Simulation summary

crystal	symmetry	system	method	remark	substitution energy [eV]
NiAs-type AlP	-	Al-site Ru (RuAl), 1-in-18 replacement	HSE06	-	-0.14
CdHg5SeTe5	P1, no. 1	Te-site I (ITe) (site 1 of 5), 1-in-10 replacement	optB88-vdW	-	-0.34
Pd5Au2Te	C2/m, no. 12	Pd-site Cu (CuPd) (next to 8 Pd and 4 Te), 1-in-20 replacement	PBEsol	-	-0.01
VCoPtPd	I-4m2, no. 119	Co-site Ir (Ir_Co), 1-in-8 replacement	r²SCAN	doubtful	-0.27
AgGaTe2	I-42d, no. 122	Ag-site Al (AlAg), 1-in-8 replacement	LDA	doubtful: it includes the strain energy of another functional's geometry	0.90
A15 Mo3Ge	Pm-3n, no. 223	Ge-site Cu (CuGe), 1-in-8 replacement	MACE-MPA-0 (machine-learned potential)	-	1.03
ZrPdNiSn	F-43m, no. 216	Zr-site Nb (NbZr), 1-in-8 replacement	r2SCAN+rVV10	doubtful	1.40
Zr3Ag3S8	R-3m, no. 166	Zr-site Sn (SnZr), 1-in-6 replacement	HSE06	doubtful: it includes the strain energy of another functional's geometry	4.00